Calculated properties

[RPBE//rev-vdW-DF2] reaction Ir(CH2CHCHCH2)(Cp)* → Ir(cyclo[CCHCHCHCH])(CH2CHCHCH2)* + H* on Ir(111) precovered with 5.6 CO per nm², slab area 1.61 × 10⁻¹⁴ cm² per cell (remark: the barrier may be too low, as DFT didn't follow the whole path; any barrier to entering the layer is left out): transition-state energy relative to the gas-phase reactant = 1.18 eV
[rev-vdW-DF2] reaction Mo(CH2CHCH2)Cp(CO)2* → Mo(CH2CHCH2)Cp(CO)* + CO* on Mo(321) precovered with 6.6 CO per nm², slab area 1.67 × 10⁻¹⁴ cm² per cell (remark: this method missed its lab check on clean surfaces' barriers; the saddle has no imaginary mode on a rigid slab; any barrier to entering the layer is left out; the saddle is mainly another motion than the bond's breaking): transition-state energy relative to the gas-phase reactant = -3.49 eV
[RPBE//rev-vdW-DF2] reaction Ru(EtCp)2* → Ru(cyclo[C(CHCH3)CHCHCHCH])(EtCp)* + H* on Al-terminated RuAl(100) precovered with 1.2 (EtCp) per nm², slab area 1.61 × 10⁻¹⁴ cm² per cell (remark: the layer rearranges into a higher form than its reference, and a lower one may exist; the search may have missed a lower arrangement of the layer): transition-state energy relative to the gas-phase reactant = 2.80 eV, transition-state destabilization relative to the clean surface, both energies referenced to the gas (positive = less stable) = 0.98 eV
[optB88-vdW//rev-vdW-DF2] the reaction HCHO* → CH2* + O* on Ru(0001) precovered with 3.1 Me-amd per nm², 1.59 nm² cell, Me-amd: N,N'-dimethylacetamidinate (remark: the same calculation in rev-vdW-DF2 missed its lab check on clean surfaces' barriers; any barrier to entering the layer is left out): transition-state energy relative to the gas-phase reactant = -0.30 eV